First-principles data

Calculations on an In dangling bond (backed by two As and one O) with added Cl near the interface of Al2O3 on In-terminated InAs(001) (0.5 Å into the InAs from interface 2, the lower cation-terminated (001) face of InAs against Al2O3) with r2SCAN (remark: one site in one model; shallow levels aren't counted; a lower structure may be missing; includes a wider rearrangement of the stack) yield a defect charge q stable over the whole InAs bandgap of 0.00 e.